{"compound": "Mg2SnSiO6", "space_group": "R3", "method": "GGA-PBEsol", "conduction-band effective mass [m0]": 0.37}
{"compound": "SnGeSi6O16", "space_group": "C2", "system": "biaxially strained by -2% in the (010) plane", "method": "GGA-PBE", "conduction-band effective mass [m0]": 0.75}
{"compound": "PZT 50/50", "space_group": "Pmm2", "system": "biaxially strained by -1.5% in the (100) plane", "method": "DFT-LDA", "conduction-band effective mass [m0]": 0.30}
{"compound": "PdSeS", "space_group": "P2_1/c", "system": "biaxially strained by -2.4% in the (010) plane", "method": "GGA-PBEsol", "conduction-band effective mass [m0]": 0.43}